Computed values

r2SCAN gives InGaSb2 (Pmc21) (remark: without LO-TO splitting) a highest Γ-point phonon frequency of 210 cm-1.
N12-SX gives TiSi3C4 (P-4m2) a calculated bandgap of 1.77 eV.